Computed values

* silicon at the Σ7 (321)[-111] symmetric tilt grain boundary in fcc copper, most stable site, solute coverage of 1 atom per 0.96 nm²: r2SCAN meta-GGA shortest Si-Cu distance from the solute 2.28 Å, Bader charge of the Si solute 0.20 e, Voronoi volume of the Si solute 11.0 Å³